DFT results

Formula  Method  Remark  Result
amorphous Ge–As–Te–Se (32 at.% Ge, 20 at.% As, 20 at.% Te and 28 at.% Se)  r²SCAN+rVV10  a learned potential made the glass  harmonic cV at 500 K 0.285 J/(g K); harmonic cV at 600 K 0.287 J/(g K)
amorphous zirconium yttrium oxide (Y/(Zr+Y) = 0.07)  r²SCAN+rVV10  a learned potential made the glass  harmonic cV at 500 K 0.541 J/(g K); harmonic cV at 600 K 0.559 J/(g K)
amorphous P5Te49Se46  r²SCAN+rVV10  a learned potential made the glass  harmonic cV at 500 K 0.245 J/(g K); harmonic cV at 600 K 0.246 J/(g K)
amorphous Si84Sr16 oxide  r²SCAN+rVV10  a learned potential made the glass  harmonic cV at 100 K 0.256 J/(g K); harmonic cV at 150 K 0.385 J/(g K); harmonic cV at 200 K 0.491 J/(g K); harmonic cV at 250 K 0.580 J/(g K); harmonic cV at 300 K 0.653 J/(g K); harmonic cV at 400 K 0.766 J/(g K)
amorphous Hf-Al-Si-La-O-N (cation ratio Hf:Al:Si:La = 34:31:29:6, N/(N+O) = 0.13)  r²SCAN+rVV10  a learned potential made the glass  harmonic cV at 500 K 0.506 J/(g K); harmonic cV at 600 K 0.530 J/(g K)
amorphous Ge–Si–Te (20 at.% Ge, 31 at.% Si and 49 at.% Te)  r²SCAN+rVV10  a learned potential made the glass  harmonic cV at 500 K 0.282 J/(g K); harmonic cV at 600 K 0.284 J/(g K)
amorphous Ge–Si–Te–Se (16 at.% Ge, 44 at.% Si, 14 at.% Te and 26 at.% Se)  r²SCAN+rVV10  a learned potential made the glass  harmonic cV at 100 K 0.216 J/(g K); harmonic cV at 150 K 0.276 J/(g K); harmonic cV at 200 K 0.315 J/(g K); harmonic cV at 250 K 0.339 J/(g K); harmonic cV at 300 K 0.355 J/(g K); harmonic cV at 400 K 0.373 J/(g K)
amorphous Zn50Ge26Si24 oxide  r²SCAN+rVV10  a learned potential made the glass  harmonic cV at 100 K 0.235 J/(g K); harmonic cV at 150 K 0.341 J/(g K); harmonic cV at 200 K 0.424 J/(g K); harmonic cV at 250 K 0.489 J/(g K); harmonic cV at 300 K 0.539 J/(g K); harmonic cV at 400 K 0.609 J/(g K)
amorphous Sn-In-O (cation ratio Sn:In = 60:40)  r²SCAN+rVV10  a learned potential made the glass  harmonic cV at 100 K 0.158 J/(g K); harmonic cV at 150 K 0.233 J/(g K); harmonic cV at 200 K 0.292 J/(g K); harmonic cV at 250 K 0.335 J/(g K); harmonic cV at 300 K 0.367 J/(g K); harmonic cV at 400 K 0.407 J/(g K)
amorphous Ge22Sb9Te45Se24  r²SCAN+rVV10  a learned potential made the glass  harmonic cV at 500 K 0.238 J/(g K); harmonic cV at 600 K 0.239 J/(g K)
amorphous Al-Mg-Si-Zr-O-N (cation ratio Al:Mg:Si:Zr = 30:28:27:15, N/(N+O) = 0.5)  r²SCAN+rVV10  a learned potential made the glass  harmonic cV at 500 K 0.854 J/(g K); harmonic cV at 600 K 0.899 J/(g K)
amorphous TiSiNbOx (Ti:Si:Nb = 35:33:32)  r²SCAN+rVV10  a learned potential made the glass  harmonic cV at 500 K 0.738 J/(g K); harmonic cV at 600 K 0.773 J/(g K)